{"compound": "amorphous multicomponent oxide with In, Ga and Zn cations in a mole ratio of 3:1:2", "system": "Zn atom (neighbours O at 1.92, 2.00, 2.05 and 2.05 Å; H at 1.90 Å; nearest metal Ga at 3.00 Å; 1.9 Å from the defect) at interstitial H (charge 0; as H on metal; nearest metals Zn at 1.9 Å, In at 2.1 Å, In at 2.4 Å, Zn at 2.8 Å and In at 3.3 Å)", "method": "HSE06 on r2SCAN geometries", "remark": "a learned potential made the glass; the structure isn't a minimum in HSE06; this form is never the stable one in HSE06", "Ns↑ − Ns↓ in the atom's PAW sphere [electrons]": -0.006, "l = 1 projected spin population in the atom's PAW augmentation sphere [electrons]": -0.005, "spin-up minus spin-down d occupation in the atom's PAW sphere [electrons]": 0.042}
{"compound": "a-InGaZnO₄ (low density, 5.53 g/cc)", "system": "In atom (neighbours O at 2.10, 2.12, 2.18, 2.26 and 2.50 Å; nearest metal Ga at 2.99 Å; 1.72 Å from the defect) with the most spin in its sphere at an O vacancy (charge +1; the missing O was bonded to 3 In and 1 Ga; nearest metals In at 1.7 Å, Ga at 2.0 Å, In at 2.5 Å, In at 2.5 Å and Zn at 3.3 Å)", "method": "r2SCAN", "remark": "a learned potential made the glass; this form is never the stable one in HSE06", "Ns↑ − Ns↓ in the atom's PAW sphere [electrons]": 0.059, "l = 1 projected spin population in the atom's PAW augmentation sphere [electrons]": 0.057, "spin-up minus spin-down d occupation in the atom's PAW sphere [electrons]": 0.013}
{"compound": "amorphous multicomponent oxide with In, Ga and Zn cations in a mole ratio of 1:3:2", "system": "Ga atom (neighbours O at 1.82, 1.83 and 1.90 Å; H at 1.63 Å; nearest metal In at 3.04 Å; 1.63 Å from the defect) at an O vacancy holding one H (charge 0; as H on metal; the missing O was bonded to 2 In and 1 Ga; nearest metals In at 1.7 Å, In at 2.0 Å, Ga at 2.2 Å, Zn at 3.4 Å and Zn at 3.5 Å)", "method": "HSE06 on r2SCAN geometries", "remark": "a learned potential made the glass; this form is never the stable one in HSE06", "Ns↑ − Ns↓ in the atom's PAW sphere [electrons]": 0.009, "l = 1 projected spin population in the atom's PAW augmentation sphere [electrons]": 0.020, "spin-up minus spin-down d occupation in the atom's PAW sphere [electrons]": 0.006}
{"compound": "a-Ga₂O₃", "system": "Ga atom (neighbours O at 1.87, 1.88, 1.95 and 2.01 Å; H at 2.12 Å; nearest metal Ga at 2.63 Å; 1.9 Å from the defect) at an O vacancy holding one H (charge 0; as H on metal; the missing O was bonded to 3 Ga; nearest metals Ga at 1.7 Å, Ga at 1.9 Å, Ga at 2.1 Å, Ga at 2.8 Å and Ga at 3.1 Å)", "method": "HSE06 on r2SCAN geometries", "remark": "a learned potential made the glass; this form is never the stable one in HSE06", "Ns↑ − Ns↓ in the atom's PAW sphere [electrons]": 0.062, "l = 1 projected spin population in the atom's PAW augmentation sphere [electrons]": 0.047, "spin-up minus spin-down d occupation in the atom's PAW sphere [electrons]": 0.015}
{"compound": "amorphous multicomponent oxide with In, Ga and Zn cations in a mole ratio of 1:2:1", "system": "O atom (neighbours Ga at 1.86 Å (which has 4 O), Ga at 1.94 Å (5 O), Zn at 1.96 Å (4 O); 3.16 Å from the defect) at an O vacancy (charge +1; the missing O was bonded to 3 Ga; nearest metals Ga at 1.7 Å, Ga at 1.9 Å, Ga at 2.6 Å, Ga at 3.4 Å and Zn at 3.4 Å)", "method": "r2SCAN", "remark": "a learned potential made the glass; this form is never the stable one in HSE06", "Ns↑ − Ns↓ in the atom's PAW sphere [electrons]": 0.004, "l = 1 projected spin population in the atom's PAW augmentation sphere [electrons]": 0.062}
{"compound": "amorphous multicomponent oxide with In, Ga and Zn cations in a mole ratio of 2:1:3", "system": "In atom (neighbours O at 2.15, 2.20, 2.20 and 2.30 Å; nearest metal Zn at 2.64 Å; 3.83 Å from the defect) with the most spin in its sphere at an O vacancy (charge +1; the missing O was bonded to 3 In and 1 Zn; nearest metals In at 2.3 Å, In at 2.4 Å, Zn at 2.5 Å, In at 2.8 Å and Ga at 3.0 Å)", "method": "r2SCAN", "remark": "a learned potential made the glass; this form is never the stable one in HSE06", "Ns↑ − Ns↓ in the atom's PAW sphere [electrons]": 0.150, "l = 1 projected spin population in the atom's PAW augmentation sphere [electrons]": 0.101, "spin-up minus spin-down d occupation in the atom's PAW sphere [electrons]": 0.002}
{"compound": "indium zinc oxide (amorphous, 1 In per 1 Zn)", "system": "Zn atom (neighbours O at 1.92, 1.97, 2.00 and 2.18 Å; H at 1.72 Å; nearest metal Zn at 2.95 Å; 1.72 Å from the defect) at interstitial H (charge 0; as H on metal; nearest metals Zn at 1.7 Å, Zn at 1.8 Å, In at 2.4 Å, Zn at 3.2 Å and In at 3.3 Å)", "method": "LAK on r2SCAN geometries", "remark": "a learned potential made the glass; the structure isn't a minimum in HSE06; this form is never the stable one in HSE06", "Ns↑ − Ns↓ in the atom's PAW sphere [electrons]": -0.009, "l = 1 projected spin population in the atom's PAW augmentation sphere [electrons]": 0.001, "spin-up minus spin-down d occupation in the atom's PAW sphere [electrons]": 0.079}
{"compound": "gallium zinc oxide (amorphous, 2 Ga per 1 Zn)", "system": "Ga atom (neighbours O at 1.81, 1.87 and 1.93 Å; nearest metal Zn at 3.01 Å; 1.92 Å from the defect) with the most spin in its sphere at an O vacancy (charge +1; the missing O was bonded to 2 Ga and 1 Zn; nearest metals Zn at 1.9 Å, Ga at 1.9 Å, Ga at 2.5 Å, Ga at 3.1 Å and Ga at 3.2 Å)", "method": "r2SCAN", "remark": "a learned potential made the glass; this form is never the stable one in HSE06", "Ns↑ − Ns↓ in the atom's PAW sphere [electrons]": 0.092, "l = 1 projected spin population in the atom's PAW augmentation sphere [electrons]": 0.094, "spin-up minus spin-down d occupation in the atom's PAW sphere [electrons]": 0.008}